First-principles data

We ran r2SCAN+rVV10 with HSE06 band edges on Cmc21 Rb2S3(010) on I-4 ZnGa2S4(100) and found that its valence offset (film less substrate) is 0.833 eV and its conduction offset (film less substrate) is -0.344 eV.

When Pmmm KAuO2(010) on Fd-3m ZnGa2O4(100) is calculated with r2SCAN+rVV10 with HSE06 band edges, the valence offset (film less substrate) is 1.82 eV and the conduction offset (film less substrate) is 0.301 eV.

We ran r2SCAN+rVV10 with HSE06 band edges on SrN<sub>6</sub>(113) contacted by TaAs<sub>2</sub>(20-1) (remark: this method failed a lab check: a barrier's change between two metals on one substrate) and found that its electron barrier is 2.67 eV and its hole barrier is 2.25 eV.

We ran r2SCAN+rVV10 on the BaPdS<sub>2</sub>(010)/GaGeTe(0001) interface and found that its work of separation is 0.311 J/m², its shortest distance across is 3.52 Å and its interface dipole is -0.678 eV.

When the GaSe(0001) (P6<sub>3</sub>/mmc)/ZnSiAs<sub>2</sub>(110) interface is calculated with r2SCAN+rVV10, the work of separation is 0.205 J/m², the shortest distance across is 3.58 Å and the interface dipole is -0.0453 eV.

We ran r2SCAN+rVV10 with HSE06 band edges on a NaBr(100)/PbS(100) junction and found that its valence offset (film less substrate) is -2.67 eV and its conduction offset (film less substrate) is 2.23 eV.

When the Ti<sub>2</sub>AlN(0001)/ZnSe(111)B interface, fit 2 is calculated with r2SCAN+rVV10 (remark: this method failed a lab check: work of separation), the work of separation is 3.25 J/m².

When the ML GaS/CoSi<sub>2</sub>(111) interface is calculated with r2SCAN+rVV10 with HSE06 band edges (remark: this method failed a lab check: a barrier's change between two contacts, against spectra), the electron barrier is 1.57 eV and the hole barrier is 1.71 eV.